First-principles data

monoclinic TlSeH (P21/m, No. 11); r2SCAN; electron effective mass m*: 0.31 m_0
chalcopyrite ZnSnP2 (I-42d); r²SCAN+rVV10; electron effective mass m*: 0.12 m_0
K5Sb2I (I4/mcm); r2SCAN; electron effective mass m*: 0.57 m_0
defect chalcopyrite In2HgSe4; r2SCAN; electron effective mass m*: 0.13 m_0
BPS4 (I222); r2SCAN; electron effective mass m*: 1.06 m_0
cubic Ca3SbI3 (Pm-3m, No. 221); r²SCAN+rVV10; electron effective mass m*: 0.45 m_0
trigonal HgAsO3 (P-31m, No. 162); r²SCAN+rVV10; electron effective mass m*: 0.22 m_0
orthorhombic Th2Ac2O6Te (Cmcm, No. 63); r2SCAN; electron effective mass m*: 3.81 m_0
cubic Hf3N4 (I-43d, No. 220), carriers: electrons; HSE06 with spin-orbit coupling where it matters; electron effective mass m*: 0.41 m_0
rhombohedral Y2CI2 (R-3m, No. 166); r²SCAN+rVV10; electron effective mass m*: 0.54 m_0
In3PS2 (P3m1); r²SCAN+rVV10; electron effective mass m*: 0.14 m_0
trigonal BiSI (P3m1, No. 156); r2SCAN; electron effective mass m*: 1.28 m_0